Calculated properties

kukharenkoite-(La) (Ba2La(CO3)3F), (001) face, top layer O, then C by r²SCAN => outward relaxation of surface O atoms relative to the slab center -0.35 Å